Simulation summary

Task: estimate the r²SCAN (on a learned potential's structures, which DFT didn't relax again where its forces were small, with any size correction from that potential's own relaxations) result for monoclinic SrCa2N2 (space group C2/m) (ion: Ca, by: vacancy, directions: 1).
Answer: V_Ca hopping barrier E_mig for the easiest percolating pathway 0.59 eV